[r2SCAN with HSE06 band edges] monoclinic Al2GaP3 [Cc, monoclinic], aluminum self-interstitial (Al_i), at the chemical potential limit most favorable to the defect (remark: further charges may be stable): formation energy in the +1 charge state with the Fermi level at the valence band maximum = 1.71 eV
[r2SCAN with HSE06 band edges] rhombohedral O12WY6 [R-3, rhombohedral], tungsten self-interstitial (W_i), at the chemical potential limit most favorable to the defect (remark: further charges may be stable): formation energy in the +6 charge state with the Fermi level at the valence band maximum = -12.76 eV, formation energy in the +5 charge state with the Fermi level at the valence band maximum = -10.76 eV, formation energy in the +4 charge state with the Fermi level at the valence band maximum = -8.83 eV, formation energy in the +3 charge state with the Fermi level at the valence band maximum = -5.86 eV, formation energy in the +2 charge state with the Fermi level at the valence band maximum = -2.65 eV
[r2SCAN with HSE06 band edges] orthorhombic LaO3Rh, lanthanum-site zirconium (Zr_La), at the chemical potential limit most favorable to the defect (remark: further charges may be stable): formation energy in the +1 charge state with the Fermi level at the valence band maximum = -0.16 eV
[r2SCAN+rVV10 with HSE06 band edges] As2TeSe2 [C2/m], F on Se's site, site 4i at 0.14 0 0.97, in the growth that favours it most: formation energy in the +1 charge state with the Fermi level at the valence band maximum = 0.33 eV, formation energy in the -1 charge state with the Fermi level at the valence band maximum = 2.02 eV
[r2SCAN with HSE06 band edges] M-type LuO4Ta [C2/c, monoclinic], tantalum self-interstitial (Ta_i), at the chemical potential limit most favorable to the defect: formation energy in the +1 charge state with the Fermi level at the valence band maximum = 0.66 eV
[r2SCAN with HSE06 band edges] zinc-blende Ge0.5Si0.5, silicon-site lanthanum (La_Si), at the chemical potential limit most favorable to the defect (remark: further charges may be stable): formation energy in the +1 charge state with the Fermi level at the valence band maximum = 3.73 eV
[r2SCAN with HSE06 band edges] monoclinic Bi10Mo3O24 [C2, monoclinic], bismuth-site tin (Sn_Bi), Wyckoff 4c, x = 0.24, y = 0.48, z = 0.81, in the chemical potential limit that most favors the defect: formation energy in the +1 charge state with the Fermi level at the valence band maximum = -0.81 eV
[r2SCAN with HSE06 band edges] CaFe2O4-type In2O4Sr, oxygen-site chlorine (Cl_O), Wyckoff 4c, x = 0.48, y = 0.25, z = 0.28, in the chemical potential limit that most favors the defect (remark: further charges may be stable): formation energy in the +1 charge state with the Fermi level at the valence band maximum = -0.74 eV
[r2SCAN with HSE06 band edges] corundum-type Mg4Nb2O9, niobium-on-magnesium antisite (Nb_Mg), Wyckoff position 4d (1/3, 2/3, 0.31), most favorable growth conditions for the defect: formation energy in the +3 charge state with the Fermi level at the valence band maximum = -10.03 eV, formation energy in the +2 charge state with the Fermi level at the valence band maximum = -6.53 eV, formation energy in the +1 charge state with the Fermi level at the valence band maximum = -2.80 eV, formation energy in the 0 charge state with the Fermi level at the valence band maximum = 1.58 eV, formation energy in the -1 charge state with the Fermi level at the valence band maximum = 6.19 eV, formation energy in the -2 charge state with the Fermi level at the valence band maximum = 11.41 eV
[r2SCAN with HSE06 band edges] InF3 [R-3c], Mg on In's site, in the growth that favours it most (remark: further charges may be stable): formation energy in the 0 charge state with the Fermi level at the valence band maximum = 1.15 eV
[r2SCAN with HSE06 band edges] wolframite-type InVO4 [P2/c], interstitial O, in the growth that favours it most: formation energy in the +3 charge state with the Fermi level at the valence band maximum = 0.35 eV, formation energy in the +2 charge state with the Fermi level at the valence band maximum = 1.11 eV
[r2SCAN with HSE06 band edges] tetragonal LaO4V [I41/amd, tetragonal], vanadium-on-lanthanum antisite, at the chemical potential limit most favorable to the defect: formation energy in the +1 charge state with the Fermi level at the valence band maximum = -0.29 eV, formation energy in the 0 charge state with the Fermi level at the valence band maximum = 2.41 eV, formation energy in the -1 charge state with the Fermi level at the valence band maximum = 5.80 eV
[r2SCAN with HSE06 band edges] chalcopyrite AgAlSe2, aluminum-site manganese (Mn_Al), at the chemical potential limit most favorable to the defect (remark: further charges may be stable): formation energy in the 0 charge state with the Fermi level at the valence band maximum = 0.52 eV, formation energy in the -1 charge state with the Fermi level at the valence band maximum = 1.35 eV
[r2SCAN with HSE06 band edges] monoclinic N3ScW [P21/m, monoclinic], tungsten-on-scandium antisite (W_Sc), in equilibrium with the host's decomposition products: formation energy in the +1 charge state with the Fermi level at the valence band maximum = -0.30 eV
[r2SCAN with HSE06 band edges] monoclinic Cu2Se3Ti [C2/m, monoclinic], titanium-site niobium (Nb_Ti), at the chemical potential limit most favorable to the defect (remark: further charges may be stable): formation energy in the -1 charge state with the Fermi level at the valence band maximum = 1.93 eV
[r2SCAN with HSE06 band edges] MoO3 [Pna21], Nb on Mo's site, in the growth that favours it most: formation energy in the +3 charge state with the Fermi level at the valence band maximum = -2.05 eV, formation energy in the +2 charge state with the Fermi level at the valence band maximum = -1.10 eV, formation energy in the 0 charge state with the Fermi level at the valence band maximum = 2.11 eV, formation energy in the -1 charge state with the Fermi level at the valence band maximum = 2.98 eV